Simulation summary

Formula & Symmetry & experiment & Functional & Result \\
\hline
Bi$_{2}$O$_{3}$ (bismuth(III) oxide) & #164 & Bi2O3 (β): band gap = 2.75 eV (powder, particles about 150 nm); Bi2O3 (β, tetragonal, P-421c): band gap = 2.58 eV & DFT-HSE06 & calculated E$_{g}$^dir 2.43 eV; calculated band gap including spin-orbit coupling 1.64 eV; calculated minimum direct band gap with spin-orbit coupling 2.11 eV \\
NaCoAsO4 & R-3 & - & r²SCAN+U & calculated E$_{g}$^dir 3.28 eV \\
GaIr$_{2}$Ta$_{2}$Sb & #122 & - & DFT-HSE06 & calculated E$_{g}$^dir 1.37 eV; calculated band gap including spin-orbit coupling 1.34 eV; calculated minimum direct band gap with spin-orbit coupling 1.34 eV \\
CrMg$_{2}$Br$_{6}$ & #12 & - & DFT-HSE06 & calculated E$_{g}$^dir 2.49 eV \\
Rb2SeOF4 & Cmcm & - & DFT-HSE06 & calculated E$_{g}$^dir 6.87 eV; calculated band gap including spin-orbit coupling 6.78 eV \\
KFr$_{3}$F$_{4}$ & #65 & - & DFT-HSE06 & calculated E$_{g}$^dir 6.29 eV; calculated band gap including spin-orbit coupling 5.85 eV; calculated minimum direct band gap with spin-orbit coupling 5.98 eV \\
VTl$_{2}$Te$_{3}$O$_{12}$ & #166 & - & DFT-HSE06 & calculated E$_{g}$^dir 2.63 eV; calculated band gap including spin-orbit coupling 2.51 eV \\
Ca2PaPuO8 & Cmmm & - & DFT-HSE06 & calculated E$_{g}$^dir 2.48 eV \\
Pb$_{2}$TlLiBr$_{6}$ & #146 & - & DFT-HSE06 & calculated E$_{g}$^dir 3.44 eV; calculated band gap including spin-orbit coupling 2.48 eV; calculated minimum direct band gap with spin-orbit coupling 2.52 eV \\
Cs5BiMo4O16 & C2/c & - & DFT-HSE06 & calculated E$_{g}$^dir 4.87 eV; calculated band gap including spin-orbit coupling 4.37 eV; calculated minimum direct band gap with spin-orbit coupling 4.38 eV \\
UAcRb$_{2}$Te$_{4}$ & #10 & - & DFT-HSE06 & calculated E$_{g}$^dir 1.37 eV \\
Cs$_{2}$PS$_{5}$ & #2 & - & DFT-HSE06 & calculated E$_{g}$^dir 3.26 eV; calculated band gap including spin-orbit coupling 3.24 eV \\
ScAsS3 & Pnma & - & GW (G₀W₀@r²SCAN) & calculated E$_{g}$^dir 1.85 eV; quasiparticle renormalization factor Z at the VBM 0.75; Z(CBM) 0.77; calculated band gap including spin-orbit coupling 1.79 eV; calculated minimum direct band gap with spin-orbit coupling 1.84 eV \\
Ni$_{2}$Fe$_{3}$CrP$_{6}$O$_{24}$ & #146 & - & DFT-HSE06 & calculated E$_{g}$^dir 1.01 eV \\
Ti$_{2}$CuLa$_{5}$O$_{7}$S$_{5}$ & #62 & band gap = 1.9 eV & DFT-HSE06 & calculated E$_{g}$^dir 2.47 eV; calculated band gap including spin-orbit coupling 2.43 eV \\
BeCoFeV & #216 & - & DFT-HSE06 & calculated E$_{g}$^dir 1.21 eV; calculated band gap including spin-orbit coupling 1.16 eV; calculated minimum direct band gap with spin-orbit coupling 1.20 eV \\
C$_{10}$H$_{15}$LiO$_{2}$S & #2 & - & DFT-HSE06 & calculated E$_{g}$^dir 4.98 eV; calculated band gap including spin-orbit coupling 4.98 eV \\
LiAl5S8 & F-43m & - & DFT-r2SCAN & calculated E$_{g}$^dir 2.64 eV \\
alpha-BP$_{3}$N$_{6}$ & - & - & DFT-HSE06 & calculated E$_{g}$^dir 6.00 eV; calculated band gap including spin-orbit coupling 5.98 eV \\
LaAgSe$_{2}$O$_{8}$ & #164 & - & DFT-HSE06 & calculated E$_{g}$^dir 4.62 eV; calculated band gap including spin-orbit coupling 4.55 eV \\
double perovskite IrYBa$_{2}$O$_{6}$ & - & - & DFT-HSE06 & calculated E$_{g}$^dir 1.25 eV \\
AgGa5Te8 & P-42m & - & DFT-HSE06 & calculated E$_{g}$^dir 1.08 eV; calculated band gap including spin-orbit coupling 0.83 eV; calculated minimum direct band gap with spin-orbit coupling 0.89 eV \\
Sr$_{6}$YMnB$_{6}$O$_{18}$ & #2 & - & DFT-HSE06 & calculated E$_{g}$^dir 3.04 eV \\
C$_{12}$H$_{14}$N$_{2}$O$_{5}$ & #2 & - & r²SCAN+rVV10 & calculated E$_{g}$^dir 3.68 eV \\